[DFT-PBEsol] PdIn2 [I4/mcm]: electrical resistivity at 300 K = 12.3 μΩ·cm
[DFT-PBEsol] Ag₂Al₂CuPt [C2], fixed Ir₂PtCuAl₂ cell: electrical resistivity at 300 K = 9.5 μΩ·cm
[DFT-r2SCAN] CGaTa₂ [R3̄m]: electrical resistivity at 300 K = 32.1 μΩ·cm
[DFT-PBEsol] BaPtZn [P6̄m2]: electrical resistivity at 300 K = 19.1 μΩ·cm
[DFT-r2SCAN] Pt₃Ru [Pm3̄m]: electrical resistivity at 300 K = 10.7 μΩ·cm
[DFT-PBEsol] NbNiTaZn [P4mm]: electrical resistivity at 300 K = 32.8 μΩ·cm
[DFT-PBEsol] AuSb [P6₃/mmc] (remark: doubtful: two programs disagree under PBEsol): electrical resistivity at 300 K = 13.1 μΩ·cm
[DFT-PBEsol] CHf₂In MAX phase: electrical resistivity at 300 K = 11.9 μΩ·cm [experiment: resistivity 19 μΩ cm (300 K)]
[DFT-PBEsol] ordered NbW₀.₅Mo₀.₅ [Cmm2]: electrical resistivity at 300 K = 6.6 μΩ·cm
[DFT-PBEsol] N₆Ta₂TiV₃ [P3m1] (remark: doubtful): electrical resistivity at 300 K = 36.7 μΩ·cm
[DFT-r2SCAN] B₂La₂N₂NiRh [P4̄m2]: electrical resistivity at 300 K = 23.5 μΩ·cm
[DFT-r2SCAN] Mg3ZnGa2Al3 [P-62m]: electrical resistivity at 300 K = 12.7 μΩ·cm